## GeBiSbTe4 (space group R3m)
LDA results
remark: doubtful: it includes the strain energy of another functional's geometry
formation energy: -0.1 eV/atom

## PtSnS4 (space group P2/m), sheet, 1-layer
PET-OMAD-S+D3(BJ) (machine-learned potential) results
formation energy: -0.4 eV/atom

## Cd10SeSTe8 (space group Pm)
PET-MAD-S 1.6 (machine-learned potential) results
formation energy: -0.6 eV/atom

## ordered Sb2Se0.25S2.75 (space group Pm)
LDA results
remark: doubtful: it includes the strain energy of another functional's geometry
formation energy: -0.3 eV/atom